Simulation summary

Task: estimate the DD-PBE0 on HSE06 geometries result for the Au_{Hf} defect in baddeleyite-type hafnia (charge 0, spin 1/2, about C1 symmetry, nucleus: Hf with 7 O at 2.07 to 2.16 Å, 2.07 Å from the atom with the most spin) (remark: this charge is never the stable one; the isotropic part lacks core polarization).
Answer: isotropic hyperfine coupling constant of ¹⁷⁷Hf -23.2 MHz and axial part (A∥ − A_iso)/2 of the ¹⁷⁷Hf hyperfine tensor 0.65 MHz